Computed values

Compound, System, Theory, Remark, Result
subsurface interstitial B beneath the ferromagnetic Ni(100) surface, "B in its lowest-energy position at depths up to 2.15 Å, 1.8 atoms nm⁻²", rev-vdW-DF2, a host atom moved far off its site, maximum relaxation distance of any host atom 1.42 angstrom; host deformation energy 0.82 eV
F incorporated interstitially just under the mixed Si–Ti termination of Ti5Si3(0001), "10.4 F/nm² adlayer (5 per cell), weakest-bound atom placed in its most stable position at most 2.15 Å beneath the surface, all others adsorbed", rev-vdW-DF2, -, maximum displacement d_max of any host atom in response to all F in the supercell 0.61 angstrom; substrate deformation energy per supercell caused by all its F atoms 2.42 eV
B absorbed interstitially just under the Si-terminated (112) surface of WSi2 (tetragonal), "B in its lowest-energy position at depths up to 2.15 Å, 1.2 atoms nm⁻²", rev-vdW-DF2, -, maximum relaxation distance of any host atom 0.84 angstrom; host deformation energy 1.40 eV
H in a subsurface interstitial site of stepped Rh(211), "9.9 H/nm² adlayer (7 per cell), weakest-bound atom placed in its most stable position at most 2.15 Å beneath the surface, all others adsorbed", rev-vdW-DF2, -, maximum displacement d_max of any host atom in response to all H in the supercell 0.12 angstrom; substrate deformation energy per supercell caused by all its H atoms 0.23 eV
S at a subsurface interstitial site of Cu(100), "1.7 sulfur atoms per nm², in the most stable of the sites lying 2.15 to 4.3 Å under the surface", rev-vdW-DF2, -, maximum relaxation distance of any host atom 0.55 angstrom; host deformation energy 2.42 eV
N incorporated interstitially just under the mixed Al–Ru termination of RuAl(110), "N in its lowest-energy position at depths up to 2.15 Å, 1.3 atoms nm⁻²", rev-vdW-DF2, -, maximum relaxation distance of any host atom 0.60 angstrom; host deformation energy 0.84 eV